DFT results

Al3B2NP4 (R3m) | PBEsol | atomic volume: 14.6 Å3/atom
Na2SnF6 (sodium hexafluorostannate(IV)) (P-31m) | PET-MAD-S 1.6 (machine-learned potential) | Voigt–Reuss–Hill shear modulus: 25.03 GPa | aggregate Young's modulus Y (VRH): 64.23 GPa | single-crystal elastic constant C11: 71.09 GPa | single-crystal elastic constant C12: 30.13 GPa | single-crystal elastic constant C13: 41.89 GPa | single-crystal elastic constant C33: 78.76 GPa
Al3As2Sb (P3m1) | r2SCAN | hole effective mass (harmonic mean over directions): 0.256 m₀ | Voigt–Reuss–Hill shear modulus: 39.77 GPa | aggregate Young's modulus Y (VRH): 99.88 GPa | single-crystal elastic constant C11: 127.8 GPa | single-crystal elastic constant C12: 41.12 GPa
CaScCu2Pb2 (P-3m1) | r2SCAN | DOS within ~0.2 eV of E_F: 0.409 states/eV per atom